DFT results

Task: estimate the LAK on r2SCAN geometries result for a Ga atom (bonded to 5 O; 3.71 Å from the defect) at interstitial H (charge -1; as H on metal; nearest metals Ga at 1.6 Å, In at 1.9 Å, Ga at 2.9 Å, In at 3.3 Å and Ga at 3.4 Å) in amorphous In-Ga-Zn oxide (In:Ga:Zn = 2:3:1) (remark: such values missed their lab check; a learned potential made the glass; usually not the lowest form at this charge; includes a lasting rearrangement of the glass).
Answer: C_Q(⁷¹Ga) -10.7 MHz

Task: estimate the HSE06 on r2SCAN geometries result for a Ga atom (bonded to 4 O; 3.43 Å from the defect) (the higher in coupling of 2 such) at interstitial H (charge -1; as a hydroxyl; nearest metals Ga at 2.3 Å, Zn at 2.6 Å, Zn at 2.7 Å, Ga at 2.7 Å and Ga at 3.4 Å) in a-GaZnO (Ga:Zn = 1:5) (remark: such values missed their lab check; a learned potential made the glass; metals trap two of the electrons, and in HSE06 such forms are almost never as stable as charge +1).
Answer: C_Q(⁷¹Ga) 12.2 MHz

Q: What does r2SCAN give for a Ga atom (bonded to 4 O; 2.70 Å from the defect) at interstitial H (charge -1; as H on metal; nearest metals Ga at 1.6 Å, Ga at 2.7 Å, Zn at 2.7 Å, Zn at 3.0 Å and Zn at 3.3 Å) in amorphous InGaZnO_x (In/Ga/Zn molar ratio 1/2/1) (remark: such values missed their lab check; a learned potential made the glass; usually not the lowest form at this charge)?
A: The C_Q(⁷¹Ga) is 17.0 MHz and the η (EFG) is 0.83.

Q: What does r2SCAN give for a Ga atom (bonded to 5 O at 1.85 to 2.21 Å) in amorphous Ga-Zn oxide (Ga:Zn = 5:1) (defect-free, quenched sample 5) (remark: such values missed their lab check; a learned potential made the glass)?
A: The C_Q(⁷¹Ga) is -22.1 MHz and the η (EFG) is 0.34.

Q: What does HSE06 on r2SCAN geometries give for a Ga atom (bonded to 4 O; 3.97 Å from the defect) at interstitial H (charge +1; as a hydroxyl; nearest metals In at 2.5 Å, In at 2.6 Å, Ga at 2.9 Å, In at 3.2 Å and In at 3.5 Å) in low-density amorphous structure of InGaZnO4 at 5.53 grams per cubic centimetre (remark: such values missed their lab check; a learned potential made the glass)?
A: The C_Q(⁷¹Ga) is 15.4 MHz.

Q: What does r2SCAN give for a Ga atom (bonded to 5 O; 3.43 Å from the defect) at an O vacancy holding one H (charge +1; as H on metal; the missing O was bonded to 1 In and 3 Ga; nearest metals Ga at 1.9 Å, Ga at 2.1 Å, Ga at 2.5 Å, In at 2.5 Å and Ga at 3.2 Å) in amorphous In-Ga-Zn oxide (In:Ga:Zn = 1:4:1) (remark: such values missed their lab check; a learned potential made the glass; the sign means little, as η is near 1)?
A: The C_Q(⁷¹Ga) is 12.0 MHz and the η (EFG) is 0.93.

Task: estimate the r2SCAN result for a Ga atom (bonded to 5 O; 3.74 Å from the defect) at an O vacancy (charge +2; the missing O was bonded to 4 Ga; nearest metals Ga at 2.1 Å, Ga at 2.2 Å, Ga at 2.3 Å, Ga at 2.5 Å and Ga at 3.4 Å) in amorphous form of Ga2O3 (remark: such values missed their lab check; a learned potential made the glass).
Answer: C_Q(⁷¹Ga) 16.2 MHz and η (EFG) 0.57

Task: estimate the HSE06 on r2SCAN geometries result for a Ga atom (with a share of the trapped electrons; neighbours O at 1.89 and 1.96 Å; H at 1.64 Å; nearest metal Ga at 2.49 Å; 1.23 Å from the defect) at an O vacancy holding one H (charge -1; as H on metal; the missing O was bonded to 2 Ga and 1 Zn; nearest metals Ga at 1.2 Å, Ga at 1.8 Å, Zn at 2.1 Å, Ga at 3.4 Å and Ga at 3.7 Å) in a-GaZnO (Ga:Zn = 1:1) (remark: such values missed their lab check; a learned potential made the glass; metals trap two of the electrons).
Answer: C_Q(⁷¹Ga) 19.6 MHz and η (EFG) 0.75

Task: estimate the r2SCAN result for a Ga atom (bonded to 4 O; 3.74 Å from the defect) at an O vacancy holding one H (charge +1; as H on metal; the missing O was bonded to 4 Zn; nearest metals Zn at 1.9 Å, Zn at 1.9 Å, Zn at 1.9 Å, Zn at 2.2 Å and Ga at 3.4 Å) in amorphous InGaZnO_x (In/Ga/Zn molar ratio 5/1/6) (remark: such values missed their lab check; a learned potential made the glass).
Answer: C_Q(⁷¹Ga) -9.6 MHz and η (EFG) 0.82

Task: estimate the HSE06 on r2SCAN geometries result for a Ga atom (bonded to 5 O at 1.86 to 2.09 Å) in a-GaZnO (Ga:Zn = 2:1) (quenched structure 3, no defects) (remark: such values missed their lab check; a learned potential made the glass).
Answer: C_Q(⁷¹Ga) -11.3 MHz

Task: estimate the LAK on r2SCAN geometries result for a Ga atom (bonded to 5 O; 3.28 Å from the defect) at an O vacancy holding one H (charge -1; as H on metal; the missing O was bonded to 3 Ga; nearest metals Ga at 1.9 Å, Ga at 2.1 Å, Ga at 2.4 Å, Ga at 2.7 Å and Ga at 3.4 Å) in amorphous In-Ga oxide (In:Ga = 1:2) (remark: such values missed their lab check; a learned potential made the glass; it may ionize in a larger cell; metals trap two of the electrons, and in HSE06 such forms are almost never as stable as charge +1).
Answer: C_Q(⁷¹Ga) 21.5 MHz

Task: estimate the r2SCAN result for a Ga atom (bonded to 4 O at 1.82 to 1.90 Å) in a-GaZnO (Ga:Zn = 1:2) (quenched structure 4, no defects) (remark: such values missed their lab check; a learned potential made the glass).
Answer: C_Q(⁷¹Ga) 21.3 MHz and η (EFG) 0.20

Q: What does HSE06 on r2SCAN geometries give for a Ga atom (bonded to 4 O at 1.85 to 1.93 Å) in a-InGaO (In:Ga = 1:5) (quenched structure 5, no defects) (remark: such values missed their lab check; a learned potential made the glass)?
A: The C_Q(⁷¹Ga) is 38.5 MHz.

Task: estimate the r2SCAN result for a Ga atom (bonded to 5 O; 3.70 Å from the defect) at interstitial H (charge -1; as H on metal; nearest metals Zn at 1.8 Å, Ga at 1.8 Å, Zn at 2.2 Å, Zn at 2.5 Å and Zn at 2.7 Å) in amorphous InGaZnO_x (In/Ga/Zn molar ratio 1/1/4) (remark: such values missed their lab check; a learned potential made the glass; usually not the lowest form at this charge).
Answer: C_Q(⁷¹Ga) -10.2 MHz and η (EFG) 0.17

Task: estimate the LAK on r2SCAN geometries result for a Ga atom (bonded to 5 O; 3.76 Å from the defect) at an O vacancy holding one H (charge -1; as H on metal; the missing O was bonded to 3 In and 1 Ga; nearest metals Ga at 1.5 Å, In at 2.4 Å, In at 2.4 Å, In at 2.5 Å and Ga at 3.6 Å) in a-InGaO (In:Ga = 1:1) (remark: such values missed their lab check; a learned potential made the glass; it may ionize in a larger cell; metals trap two of the electrons, and in HSE06 such forms are almost never as stable as charge +1).
Answer: C_Q(⁷¹Ga) -20.8 MHz

Task: estimate the HSE06 on r2SCAN geometries result for a Ga atom (bonded to 4 O; 3.69 Å from the defect) at an O vacancy holding two H (charge 0; as two H on metals; the missing O was bonded to 2 In and 2 Zn; nearest metals In at 2.2 Å, In at 2.2 Å, Zn at 2.4 Å, Zn at 3.1 Å and Zn at 3.1 Å) in amorphous In-Ga-Zn oxide (In:Ga:Zn = 2:1:3) (remark: such values missed their lab check; a learned potential made the glass).
Answer: C_Q(⁷¹Ga) 8.4 MHz